Simulation summary

GaCdCrF<sub>6</sub> [P312, #149] | SevenNet-l3i5 (machine-learned potential) | softest optical mode frequency at q = 0 (negative if unstable) 42.12 1/cm
alpha-quartz silica [P3<sub>2</sub>21, #154], [1-100], [0001] shear strain component = +2.25% | HSE06+BSE | binding energy of the lowest Q = 0 exciton 1.230 eV | refractive index at λ = 589 nm from the Bethe–Salpeter equation 1.599; vs experiment: unstrained SiO2 (quartz, P3121): refractive index = 1.54 (natural); unstrained SiO2 (α-quartz, P3121): exciton binding energy = 0.6 eV (single crystal, approximate, absorption edge minus first exciton peak)